[HISS] Sc4IrCu3 (I4/mmm), I4/mmm order with 50% unlike pairs: density of states N(E) averaged over approximately EF ± 0.4 eV = 0.498 states/eV per atom
[optB88-vdW] Ta2IrAl3 intermetallic (P6_3/mmc): density of states N(E) averaged over approximately EF ± 0.4 eV = 0.527 states/eV per atom
[GGA-PBEsol] triclinic copper(II) tungstate (P-1), uniaxially strained by +3% along [001]: density of states N(E) averaged over approximately EF ± 0.4 eV = 0.350 states/eV per atom, strain energy = 1.821 meV per atom, stress along the uniaxial loading direction (positive for tension) = 2.011 GPa
[HSE] HfRhPb intermetallic (Pnma), uniaxially strained by -0.75% along [100]: density of states N(E) averaged over approximately EF ± 0.4 eV = 0.452 states/eV per atom
[HSE] Y4CoRh5Sn4 intermetallic (Pm) (remark: doubtful: the average over energy may be far from the value at the Fermi level itself, and can even change the other way): density of states N(E) averaged over approximately EF ± 0.4 eV = 0.416 states/eV per atom
[GGA-PBEsol] MnRh4Au intermetallic (P-1): density of states N(E) averaged over approximately EF ± 0.4 eV = 1.298 states/eV per atom, frequency of the highest optical mode at Γ in the computed cell = 231.0 cm⁻¹, largest atomic spin magnetic moment = 3.148 μ_B
[vdW-DF2] Ag3Rh3Ir6Al4 intermetallic (Cm): density of states N(E) averaged over approximately EF ± 0.4 eV = 0.850 states/eV per atom
[r²SCAN] FeCo4Ni8 intermetallic (C2/m), P = 2 GPa: density of states N(E) averaged over approximately EF ± 0.4 eV = 0.879 states/eV per atom, near-EF spin polarization = -68.05 %, largest atomic spin magnetic moment = 3.012 μ_B
[vdW-DF3-opt2] CuMg3RhY3Zn (P-62c): density of states N(E) averaged over approximately EF ± 0.4 eV = 0.732 states/eV per atom
[r²SCAN+D3(BJ)] C12H16Cl2AuN4O2 (P-1), P = 4 GPa (remark: doubtful: the average over energy may be far from the value at the Fermi level itself, and can even change the other way): density of states N(E) averaged over approximately EF ± 0.4 eV = 0.072 states/eV per atom
[r²SCAN-L] Hf8Co3Cu intermetallic (C222): density of states N(E) averaged over approximately EF ± 0.4 eV = 1.075 states/eV per atom
[vdW-DF3-opt2] C6H14AgN4O12 (P-1) (remark: doubtful: the average over energy may be far from the value at the Fermi level itself, and can even change the other way): density of states N(E) averaged over approximately EF ± 0.4 eV = 0.093 states/eV per atom
[AM05] CdCu2GeTe4 (Ama2): density of states N(E) averaged over approximately EF ± 0.4 eV = 0.400 states/eV per atom
[r²SCAN] AsBiSe (Pnma): density of states N(E) averaged over approximately EF ± 0.4 eV = 0.079 states/eV per atom
[r²SCAN+SOC] ordered Sr1.5Ca1.5Pb5 (C2): density of states N(E) averaged over approximately EF ± 0.4 eV = 0.443 states/eV per atom
[GGA-PBEsol] ordered Ba1.5Ca0.5Ti2O5 (I4/mmm): density of states N(E) averaged over approximately EF ± 0.4 eV = 0.365 states/eV per atom, near-EF spin polarization = 2.00 %, G_VRH = 66.35 GPa, Young's modulus E in the Hill approximation = 170.8 GPa, elastic constant C11 = 303.1 GPa, elastic constant C12 = 107.2 GPa
[AM05] zirconium molybdenum vanadium nitride (ZrMo3V2N6) (P3m1): density of states N(E) averaged over approximately EF ± 0.4 eV = 0.445 states/eV per atom
[PBEsol+SOC] IrNi3Ag6Al2 (P3m1): density of states N(E) averaged over approximately EF ± 0.4 eV = 0.630 states/eV per atom
[BLYP] NdRh6Ge4 (P-6m2): density of states N(E) averaged over approximately EF ± 0.4 eV = 0.432 states/eV per atom
[AM05] Zr2Ti5C3N4 (R3m), +2.4% biaxial strain in the (0001) plane, other dimensions held: density of states N(E) averaged over approximately EF ± 0.4 eV = 0.339 states/eV per atom
[GGA-PBEsol] As5BIn5N (Cm): density of states N(E) averaged over approximately EF ± 0.4 eV = 0.177 states/eV per atom
[GGA-PBEsol] sigma-Ta2Al (P42/mnm), -1.2% biaxial strain in the (001) plane: density of states N(E) averaged over approximately EF ± 0.4 eV = 0.615 states/eV per atom, strain energy = 5.895 meV per atom, mean in-plane stress σ∥ (positive = tensile) = -4.785 GPa
[GGA-PBEsol] Cu7S5SeTe (R3m), at 12 GPa: density of states N(E) averaged over approximately EF ± 0.4 eV = 0.587 states/eV per atom
[LDA] La2Co2PbGe3Si2 (C2): density of states N(E) averaged over approximately EF ± 0.4 eV = 0.391 states/eV per atom
[LDA] Ni2Au4Cu3Sn3 intermetallic (P3m1) (remark: doubtful: the cells may differ in a second way, such as a distortion that only some of them made, so their differences needn't come from the stated change): density of states N(E) averaged over approximately EF ± 0.4 eV = 0.464 states/eV per atom
[MVS] V2RhAuNi8 intermetallic (P-4m2): density of states N(E) averaged over approximately EF ± 0.4 eV = 1.042 states/eV per atom
[GGA-PBEsol] titanium nickel germanide (TiNi3Ge2) (P6_3/mmc): density of states N(E) averaged over approximately EF ± 0.4 eV = 0.706 states/eV per atom
[GGA-PBEsol] La5Pb2O12 (C2/m): density of states N(E) averaged over approximately EF ± 0.4 eV = 0.918 states/eV per atom
[GGA-PBEsol] zirconium niobium silver antimonide (ZrNbAg12Sb2) (I4/mmm): density of states N(E) averaged over approximately EF ± 0.4 eV = 0.674 states/eV per atom, G_VRH = 21.46 GPa, Young's modulus E in the Hill approximation = 60.39 GPa, elastic constant C11 = 118.7 GPa, elastic constant C12 = 102.6 GPa, elastic constant C13 = 100.2 GPa
[GGA-PBEsol] Pt5Zn3 intermetallic (Pbam), in the unit cell of Pt5Al3: density of states N(E) averaged over approximately EF ± 0.4 eV = 0.541 states/eV per atom, G_VRH = 70.64 GPa, Young's modulus E in the Hill approximation = 190.8 GPa, Poisson's ratio νH in the Hill approximation = 0.351, polycrystalline longitudinal sound velocity = 4.263 km s⁻¹, transverse wave speed cT in a polycrystalline solid = 2.045 km s⁻¹
[r²SCAN+D3(BJ)-ATM+SOC] AgAuCu3In intermetallic (P-3m1), P-3m1 configuration, 100% heteroatomic pairs: density of states N(E) averaged over approximately EF ± 0.4 eV = 0.284 states/eV per atom, total energy with respect to the P3m1-ordered phase = 4.394 meV per atom
[HSE] indium aluminum selenide (In2AlSe4) (P-42c): density of states N(E) averaged over approximately EF ± 0.4 eV = 0.288 states/eV per atom